Task: estimate the rev-vdW-DF2 result for CHCHCH on δ-Ni2Si(100) in the b < a < c setting, Ni-terminated, precovered with Si (15.3 nm⁻²) (1.05 nm² cell).
Answer: sum of net atomic Bader charges over the adsorbate -1.90 e, Δφ on adsorption -0.20 eV and ω_max of the adsorbate (harmonic) 3028 cm^-1

Task: estimate the DFT (PBEsol) result for the band of the antisymmetric N-C stretch of CH3 bonded to N (mixed with the rock of CH3 bonded to N; 3 modes per cell) at the reacting site before the step O-Mo(NMe2)3* → O-MoH(NMe2)2* + MeN=CH2 (earlier: Mo(NMe2)4 binds at O-H and loses NMe2 as HNMe2) on OH-terminated α-cristobalite SiO2(101) with 4.9 single Si-OH groups per nm² (1.6 nm² cell) (remark: such values missed their lab check in r2SCAN+rVV10).
Answer: mean harmonic wavenumber weighted by IR intensity 1156 cm^-1

Q: What does r2SCAN meta-GGA give for an In atom (bonded to 6 O at 2.13 to 2.42 Å) in a-In-Zn-O (cation ratio In:Zn = 5:1) (defect-free, quenched sample 6) (remark: such values missed their lab check, which had only other elements; a learned potential made the glass)?
A: The ¹¹⁵In NQCC (C_Q) is 235 MHz and the electric-field-gradient (EFG) asymmetry η is 0.16.

Task: estimate the HSE06-D3(BJ)//r²SCAN+rVV10 with a ωB97M-V cluster correction result for the etch step (*Ge)2(*GeCl)GeCl + H2O(g) → (*Ge)2(*GeCl)Ge(OH) + HCl(g) (H2O replacing Cl) on Cl/Ge(100)-(2×1) with Cl-Ge-Ge-Cl dimers (1.28 nm² cell) (remark: r2SCAN+rVV10 missed its lab check on barriers).
Answer: transition-state energy relative to the separated reactants 0.41 eV and activation energy of the reverse reaction starting from the adsorbed products 0.05 eV